Simulation summary

Al2S3 (space group P-3m1) by vdW-DF3-opt2 -> computed band gap 1.84 eV; vs measured: Al2S3 (P61): band gap 4.1 eV